First-principles data

hydroxylated (1̄11) surface of monoclinic HfO₂ with 2.3 terminal and 2.3 bridging OH groups per nm², surface Hf atom (bonded to 6 O, and to O of the adsorbate; 1.7 Å below the adsorbate-free surface's top heavy atom; one of 3 alike) beside intact adsorbed dicobalt hexacarbonyl tert-butylacetylene, coverage = 0.76/nm2
functional: r2SCAN ΔSCF on r2SCAN+rVV10 geometries
remark: its lab check passed, but had no case like this; less sure for a transition metal in a compound
initial-state part of the Hf 4f7/2 shift (relative to the substrate's own line): 0.22 eV